Compound & Space group & Case & Theory & Remark & Result \\
\hline
anatase (TiO2) & - & substitutional Mg impurity at the Ti site, total magnetic moment 1 μB for q = +1 and 0 μB for q = 0 & r²SCAN & the same atoms are lower as another defect; such barriers missed their lab check, and real ones can be far lower & classical activation energy for electron capture at charge +1, from the CC diagram 0.26 eV \\
ordered Ga0.25Al0.75P & No. 215 & As interstitial, atomically ordered alloy & HSE06 & a charge may not be stable; a lower state may be missing; the guest may have taken a host atom's site; this method missed its lab check & (+4/+1) transition level above the valence band 0.06 eV; (+4/+1) transition level below the conduction band 2.25 eV \\
cubic Y2O3 & - & pair made of a substitutional Al impurity at the Y site and interstitial O, q = +2, point group C1 & r²SCAN & - & average distance between the defect O atom and 2 neighboring O atoms 1.457 Å; average distance between the defect Al atom and 3 neighboring O atoms 1.860 Å; total magnetic moment (spin contribution) 0 μB \\
amorphous Ga-Zn oxide (Ga:Zn = 2:1) & - & O atom (bonded to 2 Ga and 1 Zn; 3.92 Å from the defect) at interstitial H (charge -1; as a hydroxyl; nearest metals Ga at 2.5 Å, Zn at 2.5 Å, Zn at 2.5 Å, Zn at 2.6 Å and Ga at 2.7 Å) & r²SCAN & such values missed their lab check; a learned potential made the glass; metals trap two of the electrons; includes a lasting rearrangement of the glass & ¹⁷O quadrupole coupling C_Q (eQV_zz/h) 5.59 MHz; quadrupolar asymmetry parameter η_Q 0.72 \\
MoOCl3* on CH3-precovered Mo(110), 7.1 CH3 nm⁻² & - & lateral cell area: 1.12 nm² & rev-vdW-DF2 & the layer rearranges into a higher form than its reference, and a lower one may exist & shortest bond between an Mo atom of the adsorbate and an Mo atom of the surface 2.52 Å; shortest Cl-Mo distance (adsorbate Cl, surface Mo) 2.56 Å; shortest O-Mo distance (adsorbate O, surface Mo) 2.06 Å; r_max(Mo–Cl), adsorbate-internal bonds 2.55 Å; intra-adsorbate Mo–O bond length 2.15 Å \\
Mn diffusion along the coincidence interface of Cu(111) with O-terminated α-Al2O3(0001) & - & matched at 13:4 surface cells, rotated by 13.9°, Al2O3 strained by -4.2% and -4.2% & r²SCAN & this method missed its lab check; an idealized interface; metastable, as the host can rebuild around the defect & energy barrier for migration along [-101] of the pair formed by Mn on a Cu site and a Cu vacancy 1.36 eV; energy barrier for migration along [1-21] of the pair formed by Mn on a Cu site and a Cu vacancy 1.36 eV \\
the reaction SiHCl3* → SiHCl2* + Cl* on Si-terminated Mo3Si(110) precovered with 3.7 N(CH3)2 per nm² & - & 1.35 nm² cell & harmonic transition-state theory on rev-vdW-DF2 & this method missed its lab check on clean surfaces' barriers; the layer rearranges into a higher form than its reference, and a lower one may exist; the barrier may be too high, as the path starts above the reactants' lowest state; the search may have missed a lower arrangement of the layer; a lower path may have been missed; DFT didn't follow the whole path & log10 of the reverse rate constant in s⁻¹ at 300 °C, per site at unit coverages -5.7 \\
Nb(110) + 1.1 O/nm² (adsorbed on the bare surface) & - & reaction H2O(g) → O(surface) + H2(g), A = 0.92 nm² per surface cell & r2SCAN+rVV10 & this method missed its lab check & cumulative average reaction energy up to this coverage, starting from zero -2.68 eV \\
gallium zinc oxide (amorphous, 5 Ga per 1 Zn) & - & Ga atom (bonded to 4 O; 3.02 Å from the defect) at interstitial H (charge -1; as a hydroxyl; nearest metals Ga at 2.4 Å, Ga at 2.5 Å, Zn at 2.8 Å, Ga at 2.9 Å and Ga at 3.0 Å) & LAK on r2SCAN geometries & such values missed their lab check; a learned potential made the glass; metals trap two of the electrons; includes a lasting rearrangement of the glass & ⁷¹Ga QCC (C_Q) 15.0 MHz \\
rutile SnO2 & No. 136 & substitutional Cr impurity at the Sn site, charge 0, spin 1, about D2h symmetry, nucleus: Sn with 6 O at 2.05 to 2.11 Å, 3.68 Å from the atom with the most spin, mean of 4 alike & HSE06 & the isotropic part lacks core polarization & isotropic ¹¹⁹Sn hyperfine coupling constant A_iso -29.4 MHz; anisotropic ¹¹⁹Sn hyperfine coupling constant b (A∥ = a + 2b) -1.94 MHz \\
O2* splitting into 2 O* on Ir(211) precovered with 1.6 hfac per nm² & - & 1.82 nm² cell, hfac: hexafluoroacetylacetonate & r2SCAN+rVV10//rev-vdW-DF2 & the same calculation in rev-vdW-DF2 missed its lab check on clean surfaces' barriers & activation energy from the adsorbed reactant 0.03 eV; reverse barrier referenced to the products adsorbed separately 2.13 eV \\
H at an interstitial site near the interface between (001)-oriented silicon and its SiO2 overlayer in model 3 & - & interface 1, 1.3 Å deep in a-SiO2, charge +1 with 1 Si neighbours, charge -1 with 1 Si neighbours, Fermi energy at the silicon valence-band top, H2-molecule reservoir & r²SCAN & one site in one model; not checked against measurements & defect formation energy in charge state +1 -0.24 eV \\
Sb_4 adsorbed on pristine β-Si3N4(0001) & - & most favorable adsorption geometry found, cluster unreacted with the surface & HSE06+D3(BJ)//r2SCAN+rVV10 & the same calculation in r2SCAN+rVV10 missed its lab check; the surface is metastable, as it has a lower form & binding energy per atom relative to isolated adatoms (positive = bound) 0.99 eV; per-atom atomisation energy of the adsorbed cluster into gas-phase atoms, leaving the clean slab 4.23 eV; E_2 + E_2 − E_N (adsorbed clusters, N the total number of atoms) 0.92 eV \\
HfSiO4 in the amorphous state & - & reaction Hf-O + H2S → Hf-SH + H-O of one molecule with one Hf-O bond, min. found across such bonds & PBE0-D3(BJ) on r2SCAN+rVV10 geometries & barely checked against measurements; a learned potential made the glass; probably about 0.2 eV too low, to judge by coupled cluster on molecules; the search is unsure in glasses with a metal; the attacked bond doesn't fully break; a higher saddle may lie on the way & E(TS) − E(free molecule) − E(empty glass) -0.37 eV \\
amorphous 3:1:1 indium-gallium-zinc oxide & - & Ga atom (neighbours O at 1.80, 1.82, 1.84 and 1.85 Å; nearest metal In at 3.03 Å), undefected host, quenched structure no. 5 & HSE06 ΔSCF on r2SCAN geometries & not checked against measurements; a learned potential made the glass & Ga 2p BE shift vs. mean Ga BE of the defect-free film -0.04 eV \\
Si2Cl6(ad) → SiCl2SiCl3(ad) + Cl(ad) on Ni/Si-terminated NiSi(111) precovered with PF3 at 2.6 × 10¹⁴ cm⁻² & - & lateral cell area: 1.16 nm² & rev-vdW-DF2 & this method missed its lab check on clean surfaces' barriers; the saddle is mainly another motion than the bond's breaking & activation energy from the adsorbed reactant 0.59 eV; E_TS relative to the gas-phase reactant 0.13 eV; transition-state energy relative to that on the clean surface, both referenced to the gas phase 0.26 eV \\
amorphous 3:2:1 indium-gallium-zinc oxide & - & O atom (bonded to 1 In and 2 Ga at 1.82 to 2.10 Å), undefected host, quenched structure no. 4 & LAK on r2SCAN geometries & such values missed their lab check; a learned potential made the glass & ¹⁷O quadrupole coupling C_Q (eQV_zz/h) 4.59 MHz \\
amorphous 3:1:2 indium-gallium-zinc oxide & - & O atom (bonded to 1 In, 1 Ga and 1 Zn; 3.88 Å from the defect) at interstitial H (charge -1; as a hydroxyl; nearest metals Ga at 2.3 Å, In at 2.6 Å, In at 2.8 Å, In at 2.8 Å and Ga at 3.0 Å) & HSE06 on r2SCAN geometries & such values missed their lab check; a learned potential made the glass; it may ionize in a larger cell; metals trap two of the electrons, and in HSE06 such forms are almost never as stable as charge +1 & ¹⁷O quadrupole coupling C_Q (eQV_zz/h) 5.01 MHz \\
isolated Ta adatom at the A step of stepped Ti(0001) (square microfacet) & - & - & PBEsol & the same calculation in r2SCAN+rVV10 missed its lab check on barriers; the adatom is metastable, as it's lower once it enters or rearranges the surface; it may sink or react before it hops; the program warned about an electronic state & E_d on the upper terrace (hop mechanism) 0.041 eV; E_a for hopping along the step foot 0.393 eV; ESB for a descending hop (descent transition state relative to terrace transition state) 1.683 eV; push-out barrier for step descent, from the upper edge 0.193 eV; Ehrlich-Schwoebel (ES) barrier, exchange mechanism, as descent saddle minus terrace saddle 0.007 eV \\
Mo3Al intermetallic & No. 223 & vacancy-mediated migration of Mn, Mo-site substitutional–vacancy pair, vacancy also on the Mo site & PBEsol on r2SCAN geometries & the same calculation in r2SCAN missed its lab check; an upper bound & diffusion activation energy at constant vacancy concentration 2.99 eV \\
BN & No. 216 & recoiling N atom, 56.3 eV transferred to an atom coordinated to 4 B, single event, 184 atoms per cell, 0 K, initial momentum along [0.32 -0.48 1], 26° off the direction to a bonded atom, N lying 4.4 Å downrange at a lateral offset of 0.6 Å & r2SCAN molecular dynamics & - & PKA kinetic energy at t = 25.66 fs 1.29 eV; PKA kinetic energy at t = 39.68 fs 1.67 eV; PKA kinetic energy at t = 58.62 fs 0.96 eV; PKA kinetic energy at t = 87.2 fs 0.68 eV; PKA kinetic energy at t = 130.89 fs 0.03 eV \\
amorphous In-Ga-Zn oxide (In:Ga:Zn = 1:4:1) & - & Ga atom (bonded to 4 O; 3.60 Å from the defect) at interstitial H (charge -1; as a hydroxyl; nearest metals Ga at 2.2 Å, Ga at 2.7 Å, Ga at 2.7 Å, Ga at 2.8 Å and In at 3.0 Å) & LAK on r2SCAN geometries & such values missed their lab check; a learned potential made the glass; metals trap two of the electrons, and in HSE06 such forms are almost never as stable as charge +1; includes a lasting rearrangement of the glass; the sign means little, as η is near 1 & ⁷¹Ga QCC (C_Q) 7.7 MHz \\
titanium silicide (TiSi2) & No. 180 & C40 structure, (11-21)[-12-1-3] shear, all other stress components relaxed & r²SCAN & - & normal strain ε_n across the shear plane at γ = 1.4% -0.1 %; normal strain ε_n across the shear plane at γ = 3.5% -0.2 %; normal strain ε_n across the shear plane at γ = 7% -0.4 %; normal strain ε_n across the shear plane at γ = 10.5% -0.5 %; normal strain ε_n across the shear plane at γ = 14% -0.7 %; normal strain ε_n across the shear plane at γ = 17.5% -1.0 % \\
a bilayer of ZrSSe (S-Zr-Se from the bottom) on GaSe in AbbA CbA stacking & - & sites lettered from the bottom, anions in capitals, strained to a common lattice & rev-vdW-DF2 & not checked against measurements & valence band edge referenced to the upper vacuum level -6.015 eV; conduction band minimum relative to the top vacuum level -5.378 eV \\
amorphous In-Ga oxide (In:Ga = 1:2) & - & Ga atom (neighbours O at 1.93, 1.96, 2.04 and 2.08 Å; H at 1.57 Å; nearest metal Ga at 2.98 Å; 1.57 Å from the defect) at an O vacancy holding two H (charge +2; as one H on metal and a hydroxyl; the missing O was bonded to 3 Ga; nearest metals Ga at 1.8 Å, Ga at 2.3 Å, Ga at 2.7 Å, Ga at 3.0 Å and Ga at 3.0 Å) & r2SCAN ΔSCF & not checked against measurements; a learned potential made the glass; without the cell's charged background, about 0.2 eV higher per unit of positive charge & Ga 2p BE shift vs. mean Ga BE of the defect-free film 0.33 eV \\
bilayer of GaSe-type GaInTe2 (Te-Ga-In-Te from the bottom) on GaSe-type GaInTe2 (Te-In-Ga-Te from the bottom) in AbbA BaaB stacking & - & stacking notation starts at the bottom, capitals mark anions & optB86b-vdW & not checked against measurements & valence band edge referenced to the upper vacuum level -5.208 eV; conduction band minimum relative to the top vacuum level -4.427 eV \\
magnesium oxide (MgO) & - & substitutional Rh impurity at the Mg site, total magnetic moment 0 μB for q = +1 and 1 μB for q = 0 & HSE06 & such values missed their lab check & reorganization energy in charge state +1, from the optimized geometry of charge state 0 1.57 eV; S (q = +1, from the q = 0 geometry) 22; effective harmonic phonon energy of the q = +1 potential energy curve in the +1/0 configuration coordinate diagram 67 meV; reorganization energy in charge state 0, from the optimized geometry of charge state +1 1.69 eV; S (q = 0, from the q = +1 geometry) 24; effective harmonic phonon energy of the q = 0 potential energy curve in the +1/0 configuration coordinate diagram 66 meV \\
Si0.5Ge0.5(100)-p(2×2) (clean, asymmetric-dimer model) & - & F atom (in F5W; bonded to W; F-W 1.85 Å; one of 3 alike) of reacted WF6 (split into F5W (on Ge and Si) and F (on Si)), adsorbed at an areal density of 0.82/nm² & PBEsol ΔSCF on r2SCAN+rVV10 geometries & not checked against measurements; one random arrangement of the alloy; other products may be lower; less sure, as electrons probably drifted into a level that the hole pulls down & F 1s core-electron binding energy shift (ΔCEBE) relative to F bound to W in an isolated WF6 molecule -3.38 eV \\
NbAl3 intermetallic & No. 139 & dissolved Os, chemical potentials bounded by the elemental phases or spontaneous vacancy formation, competing compounds not considered & PBEsol on r2SCAN geometries & the same calculation in r2SCAN missed its lab check & Q (V_Al mechanism, equilibrium, Nb-rich, from the most stable site) 2.87 eV; equilibrium E_a for Al-vacancy-assisted diffusion from the ground-state site, Al-rich 5.36 eV \\
unsupported 5-cation-layer Hf0.5Zr0.5O2 (111) slab cleaved from the monoclinic P21/c phase & - & alternating Hf and Zr planes, 3 HCl adsorbed per 49 Å² cell on each surface & r2SCAN+rVV10 & not checked against measurements & cation interlayer relaxation Δd_1,2 vs. bulk (counted from the surface inward, top and bottom averaged) 0.7 %; cation interlayer relaxation Δd_2,3 vs. bulk (counted from the surface inward, top and bottom averaged) 0.5 % \\
scandium nitride (ScN) & No. 225 & (110)[1-10] shear loading, all other σ_ij = 0 & r²SCAN & past the first instability in r2SCAN & shear stress based on instantaneous area at a shear strain γ of 28% 23.1 GPa; shear stress based on instantaneous area at a shear strain γ of 31.5% 22.6 GPa; shear stress based on instantaneous area at a shear strain γ of 35% 21.9 GPa \\
clean Cu(100) & - & band of the skeletal bend at N bonded to two C and two Cu (mixed with the rock of CH3 bonded to N; symmetric Cu-N stretch of N bonded to two C and two Cu; one mode per cell) at the reacting site after the step SiMe3(NMe2) → SiMe3* + NMe2*, A_cell = 1.0 nm² & PBEsol & not checked against measurements; the product may have lower forms & out-of-plane IR intensity per cell 0.2 km/mol \\